gas-phase silylation Cu(acac)2 + SiH4 → Cu(SiH3)(acac) + Hacac, Hacac: acetylacetone (enol), acac: acetylacetonate; transition-state theory with Eckart tunneling on PW6B95-D3(BJ)//ωB97X-D3(BJ) (remark: not checked against measurements); log10 k at 100 °C (high-pressure limit, k in cm³ molecule⁻¹ s⁻¹): -32.7; log10 k at 200 °C (high-pressure limit, k in cm³ molecule⁻¹ s⁻¹): -28.4; log10 k at 300 °C (high-pressure limit, k in cm³ molecule⁻¹ s⁻¹): -25.6; log10 k at 400 °C (high-pressure limit, k in cm³ molecule⁻¹ s⁻¹): -23.6
Cu(111) (bare) versus SiOCH, represented by methylated amorphous SiO$_{2}$ with 2.8 Si–CH$_{3}$ and 1.4 OH per nm², initial uptake of TaCl5 after the inhibitor aniline (100 Pa; a full layer wherever it stays), gas-phase precursor at a pressure of 10 Pa; transition-state theory on r2SCAN+rVV10 (no better than guessing on published processes) (remark: this method missed its lab check on sticking probabilities; first steps on ideal surfaces, not a film's selectivity; one patch of a glass that a learned potential made; the slab may have a lower form; this approach missed its lab check on selectivity; uptake on SiOCH is rough); log10[uptake rate on Cu(111) / uptake rate on SiOCH] at 250 °C: -25.1
fully passivated Ge(100)-2×1 with one OH on each dimer atom along one side of the row and one H on each along the other, band of the O-H stretch of OH bonded to Ge (2 modes per cell) at the reacting site after the step O-H* + MoO2Cl2 → O-MoO2Cl* + HCl, 1.3 nm² surface cell; r2SCAN+rVV10 (remark: the product may have lower forms); bond length averaged over the stretching bonds: 0.964 Å; bond-projected interatomic force constant in Cartesian coordinates: 49.0 eV/Å²
the gas-phase dissociative electron attachment e⁻ + SnH3Cl → SnH3⁻ + Cl; B2GP-PLYP-D3(BJ)//ωB97X-D3(BJ) (remark: not checked against measurements); 0 K thermochemical limit for the reaction: 2.10 eV
interstitial N inside the layer in free-standing monolayer 1T-SnSe2; r2SCAN+rVV10 (remark: the same atoms are lower as another defect; not checked against measurements); uncharged-defect formation energy (μ from N$_{2}$ gas): 2.28 eV
Pca2₁ ZrO$_{2}$ with In on 6.25% and Ta on 6.25% of the cation sites, cell relaxed to zero stress, single Zr$_{28}$In$_{2}$Ta$_{2}$O$_{64}$ SQS, all units switched together through Pbcm, oxygen penetrating the cation planes; DFT-LDA (remark: not checked against measurements); switching barrier E$_{b}$: 128.4 meV per formula unit; end-point energy difference of the switching path (final minus initial) at fixed dopant arrangement: 0.5 meV per formula unit; switched charge density along c divided by two (P$_{s}$): 66.5 μC/cm²
CHCHCHCO* + O* -> CCHCHCO* + OH* on Rh (111); RPBE//rev-vdW-DF2 (remark: not checked against measurements); ΔE of reaction with adsorbates at infinite separation: 0.03 eV
NbTe4 [P4/mcc], r2SCAN structure; r²SCAN (remark: without dispersion, so weakly bound layers or chains may lie too far apart); ⟨v$_{F}$⟩: 4.84 ×10⁵ m/s
tetragonal Hf$_{0.5}$Zr$_{0.5}$O$_{2}$ (P42/nmc) whose cation sites are 3.12% La and 3.12% Sc and whose O sites are 1.56% vacant for charge compensation, fully relaxed Hf$_{15}$Zr$_{15}$LaScO$_{63}$ supercell, one special quasi-random structure; HSE (remark: not checked against measurements; the tetragonal cell is distorted, and is tetragonal only on average); tr(ε$_{∞}$)/3: 4.51
SiCl3OC(CH3)(CHC(CH3)(O)) adsorbed on Si-terminated IrSi(011) (axes b < a < c); detailed balance with unit sticking on r2SCAN+rVV10//rev-vdW-DF2 (remark: the same calculation in rev-vdW-DF2 missed its lab check on binding energies; a lower, chelated state may have been missed); common logarithm of the desorption rate coefficient k$_{des}$ in s⁻¹ at 200 °C: -7.2; common logarithm of the desorption rate coefficient k$_{des}$ in s⁻¹ at 300 °C: -2.6; common logarithm of the desorption rate coefficient k$_{des}$ in s⁻¹ at 400 °C: 0.6
gas-phase reaction chd → cyclo[CH2CHCHCHCHCH] + H, chd: 1,3-cyclohexadiene; a collision-limit estimate on ωB97M-V//PBE0-D3(BJ) with Lindemann falloff (remark: not checked against measurements); log10(k$_{max}$ / s⁻¹) at 300 °C in 100 Pa N$_{2}$, with k$_{max}$ an upper bound on the rate constant: -11.9
single gas-phase pair of neutral Cr and Hg atoms, lowest electronic state found, head-on collision, vs. center-of-mass energy; scalar-relativistic Hartree-Fock (remark: not checked against measurements); closest-approach distance at 1000 eV: 0.652 Å; closest-approach distance at 3000 eV: 0.4685 Å
OH-terminated a-MoO$_{3}$ (4.1 OH/nm²) as a model for molybdenum native oxide, H2O adsorbed on a full inhibitor layer of (dimethylamino)trimethylsilane (bound by SiMe3(NMe2) + H* → SiC3H9* + C2H7N; 2.7 per nm²), surface cell area 1.46 nm²; optB88-vdW//r2SCAN+rVV10 (remark: r2SCAN+rVV10 missed its lab check on layers' densities and losses; one patch of a glass that a learned potential made); molecular adsorption energy, E(surface + molecule) − E(surface) − E(molecule): -0.41 eV
oxygen vacancy (V_O) in amorphous gallium zinc oxide with Ga:Zn = 2:1, mean over samples; HSE06 (relaxed in HSE06) (remark: a learned potential made the glass; not checked against measurements); long-range diffusion barrier relative to the most stable site, q = +2: 1.62 eV
low-density non-crystalline InGaZnO$_{4}$ (mass density 5.24 g/cm³), O atom (bonded to 2 In and 1 Ga; 3.70 Å from the defect) at interstitial H (charge +1; as a hydroxyl; nearest metals Ga at 2.4 Å, Zn at 2.4 Å, In at 3.1 Å, Ga at 3.3 Å and Ga at 3.3 Å); HSE06 on r2SCAN geometries (remark: such values missed their lab check; a learned potential made the glass); ¹⁷O NMR quadrupolar coupling parameter C_Q: 5.20 MHz
the aqueous cleavage of the Si-N bond of Si(OH)3-N(SiH3)2 (a cluster model of silicon nitride) by NH2OH (by its O), 3 further explicit waters, etchant at 1 mol/L, associative path; ωB97M-V/SMD//B3LYP-D4 (remark: this method missed its lab check; in ωB97M-V/SMD it lies below a neighboring minimum, so is no barrier from that side); ΔG(TS3, Si–N cleavage) vs. separated reactants at 25 °C: 54.7 kJ mol⁻¹
methylated amorphous SiO$_{2}$ as a model for SiOCH, with 2.8 Si–CH$_{3}$ nm⁻² and 1.4 OH nm⁻², (1-ethyl-1,4-cyclohexadiene)(ethylbenzene)ruthenium adsorbed on a full inhibitor layer of bis(dimethylamino)dimethylsilane (bound by SiMe2(NMe2)2 + H* → SiC4H12N* + C2H7N; 0.7 per nm²), supercell area 1.45 nm², p$_{gas}$ = 10 Pa; transition-state theory on HSE06-D3(BJ)//r2SCAN+rVV10 (remark: not checked against measurements; one patch of a glass that a learned potential made; the slab may have a lower form; with estimated vibrations); common logarithm of the fraction of sites occupied by the intact molecule at equilibrium at 250 °C, disregarding reactions: -8.4
gaseous TaO(OH)3, name: trihydroxooxotantalum; ωB97X-D3(BJ); ZPVE: 1.159 eV; min. harmonic vib. freq.: 198 cm-1; highest harmonic frequency: 3955 cm-1
bare C54-TiSi2(001), reaction HfCl4 → HfCl4* (between the inhibitors) at a full inhibitor layer of bis(dimethylamino)dimethylsilane (bound by SiMe2(NMe2)2 → SiC4H12N* + C2H6N*; 1.3 per nm²), 1.57 nm² cell; optB88-vdW//r2SCAN+rVV10 (remark: not checked against measurements; the slab has a lower form); ΔE$_{r}$ for forming the adsorbed products from the non-interacting reactants: -2.70 eV
gaseous WH2F2, name: difluorodihydridotungsten; ωB97M-V//ωB97X-D3(BJ) (remark: a ground state's spin is unsure); energy of the relaxed cation relative to the cation at the neutral geometry: -0.56 eV; energy change on structural relaxation of the anion after vertical electron attachment: -0.21 eV
amorphous Al$_{2}$O$_{3}$ surface with an OH density of 7.2 nm⁻², reaction O-H* + HfCl4 → O-HfCl3* + HCl at a full inhibitor layer of butylphosphonic acid (bound by BuPO3H2 + OH* → PC4H10O3* + H2O; 5.4 per nm²), less one molecule per cell,, supercell area 1.11 nm², p$_{gas}$ = 10 Pa; transition-state theory on HSE06-D3(BJ)//r2SCAN+rVV10 (remark: not checked against measurements; from a constrained structure, not a true saddle; one patch of a glass that a learned potential made; the products lie above the transition state; the reference layer relaxed to a lower form; the slab has a lower form; the top may be a constrained point on the way into the layer; with estimated vibrations); log10 of the net rate per site in s⁻¹ at 150 °C, ignoring competing reactions: 0.6; log10 of the net rate per site in s⁻¹ at 250 °C, ignoring competing reactions: 0.8; log10 of the net rate per site in s⁻¹ at 350 °C, ignoring competing reactions: 0.9
the gas-phase reaction In(OMe)3 + H2S → In(OMe)2(SH) + MeOH; ωB97M(2)//PBE0-D3(BJ) (remark: not checked against measurements; the reactants first form a complex; the barrier from the reactants' complex may be much higher); one-step activation enthalpy at 298 K relative to the separated reactants: -44.7 kJ mol⁻¹
gas-phase bond fission of MoF$_{4}$(NH$_{2}$) yielding MoF$_{3}$(NH$_{2}$) + F; ωB97M-V//ωB97X-D3(BJ) (remark: not checked against measurements); bond dissociation energy D_0: 4.54 eV
non-crystalline In-Ga oxide of metal composition In:Ga = 3:1, O atom (neighbours In at 2.03 Å (which has 6 O), In at 2.06 Å (4 O), In at 2.39 Å (6 O), In at 2.42 Å (6 O); 2.51 Å from the defect) at an O vacancy holding two H (charge 0; as two H on metals; the missing O was bonded to 3 In; nearest metals In at 1.9 Å, In at 2.1 Å, In at 2.1 Å, In at 3.7 Å and In at 3.7 Å); LAK on r2SCAN geometries (remark: such values missed their lab check; a learned potential made the glass); ¹⁷O NMR quadrupolar coupling parameter C_Q: 2.62 MHz; EFG asymmetry parameter η: 0.85